Simulation summary

Calculations on orthorhombic FeGaCrO6 [I2_12_12_1, orthorhombic] with PBE yield a calculated minimum direct band gap of 0.52 eV.

Calculations on monoclinic TaSCl3 [C2/m, monoclinic] with r2SCAN+rVV10 yield a calculated VBM–CBM gap of 1.1 eV.

Calculations on orthorhombic NaLiSe [Pnma, orthorhombic] with r2SCANh yield a total magnetic moment per atom of 0.0 μ_B/atom.

With r2SCAN+U+rVV10, we obtain for monoclinic VPO4·H2O [C2/c, monoclinic] a largest local moment of 1.52 μB, a saturation magnetisation μ_0M_s of 0.27 T and an energy by which FM order is favored over the best competing order of 1 meV per magnetic atom.

Calculations on orthorhombic La3B2N4 [Immm, orthorhombic] with PBE yield a shear modulus of 73.8 GPa and a modulus of elasticity in tension of 187 GPa.

With r2SCAN, we obtain for monoclinic RuOF3 [C2, monoclinic] a calculated VBM–CBM gap of 0.8 eV.

With PBEsol, we obtain for cubic Ta2ReTc [Fm-3m, cubic] a shear modulus of 145 GPa and a modulus of elasticity in tension of 372 GPa.

Calculations on TlPO4 [I-4] with HSE06 yield a calculated VBM–CBM gap of 3.0 eV.